Simulation summary

Within DFT (r2SCAN), Y6AsPTe4 (P2/m, #10) (1 + 1 superlattice) is found to have a mean distance from P to its 6 nearest neighbours of 2.806 Å and a mean distance from As to its 6 nearest neighbours of 2.876 Å.